{"formula": "third intermediate in the aqueous cleavage of the Si-O bond of Si(NH2)3-OSiH3 (a cluster model of silicon oxynitride) by HF with H3PO4", "case": "3 further explicit waters, etchant at 1 mol/L, its parts already together, associative path; at this point: adduct", "xc": "B3LYP-D4/C-PCM", "Si–O distance to the leaving group [Å]": 1.612, "new-bond length d(Si–F) [Å]": 1.620, "angle between the newly bound group and the leaving group at the reaction center [degrees]": 122}
{"formula": "CoCp2 adsorbed on fluorinated monoclinic ZrO2(-111), with 18.0 F per nm²", "case": "molecularly adsorbed at 0.75 per nm²", "xc": "r2SCAN+rVV10", "remark": "not checked against measurements; the gap nearly closes, so it's sensitive to the cell and method; the surface is metastable, as it has a lower form; a bond of the surface opens", "E_slab+ads − E_slab − E_ads,free [eV]": -1.15}
{"formula": "single In adatom on a free-standing pristine InSe monolayer", "xc": "r2SCAN+rVV10", "remark": "this method missed its lab check; may not be converged", "transition-state energy for penetration relative to the free atom [eV]": 0.49}
{"formula": "gas-phase dissociation VPhCl3 → VPhCl2 + Cl", "xc": "B2GP-PLYP-D3(BJ)//ωB97X-D3(BJ)", "remark": "not checked against measurements", "bond dissociation energy at 0 K [eV]": 3.66}